Task: estimate the r²SCAN result for cubic europium(II) metasilicate (Pm-3m).
Answer: maximum local moment m_max 6.75 μB, volume magnetization μ0M 1.63 T, magnitude of the spin polarisation of the Fermi-level density of states 94 % and energy advantage of parallel spin alignment over the best alternative arrangement 8 meV per magnetic atom

Q: What does r²SCAN give for cubic LiCuCo4O8 (F-43m)?
A: The maximum local moment m_max is 0.54 μB, the volume magnetization μ0M is 0.18 T and the magnitude of the spin polarisation of the Fermi-level density of states is 100 %.

Task: estimate the r²SCAN result for trigonal Hf3OsC2 (P-3m1).
Answer: maximum local moment m_max 0.03 μB, volume magnetization μ0M 0.03 T, magnitude of the spin polarisation of the Fermi-level density of states 5 % and energy advantage of parallel spin alignment over the best alternative arrangement 2 meV per magnetic atom

Q: What does r²SCAN give for hexagonal Eu2Ir9B6 (P6/mmm)?
A: The maximum local moment m_max is 6.58 μB, the volume magnetization μ0M is 0.64 T, the magnitude of the spin polarisation of the Fermi-level density of states is 71 % and the energy advantage of parallel spin alignment over the best alternative arrangement is 1 meV per magnetic atom.